We ran DFT-PBEsol on Ir2Pd (space group No. 139) (-0.8% biaxial strain in the (001) plane) and found that its density of states within about 0.2 eV of the Fermi level is 1.248 states/eV per atom, its mean Fermi velocity is 4.138 10⁵ m/s, its energy relative to the unstrained cell is 2.809 meV/atom and its mean in-plane stress, positive in tension is -3.956 GPa.